Simulation summary

At the r²SCAN+rVV10 level, a single Pt atom adsorbed on Ru(0001) at a biaxial strain of −3% shows a closest Ru separation at the energetically most favourable adsorption site of 2.54 angstrom, a height above the topmost atom of the clean surface at the most stable adsorption site of 2.03 angstrom, a Bader charge q in the most favorable site of -0.37 e, an absolute Hirshfeld spin moment of the adatom at its most stable site of 0.00 μB and an E(hcp) − E(fcc) of -0.112 eV.
At the rev-vdW-DF2 level, a single Re atom adsorbed on clean RuAl(110) shows a shortest distance to an Ru atom at the transition state of the lowest-barrier hop of 2.24 angstrom, a vertical distance above the clean surface's outermost atom at the saddle of the minimum-barrier hop of 1.65 angstrom, a q_Bader(TS), lowest-barrier hop of -0.68 e and a magnitude of the adatom's Hirshfeld magnetic moment (spin only) at the easiest hop's transition state of 0.00 μB.